Computed values

We ran DFT-r2SCAN on rhombohedral Eu$_2$GaAl$_3$ intermetallic [R$\bar{3}$m] (biaxially strained by -2.25% in the (0001) plane) (remark: doubtful) and found that its electronic density of states near the Fermi level (within about 0.2 eV) is 1.040 states/eV per atom and its spin polarization near E$_F$ is 63.49 %.
When Fe5Ni3 [C2] is calculated with PET-OMat-S (machine-learned potential), the formation energy per atom is 0.00 eV atom⁻¹.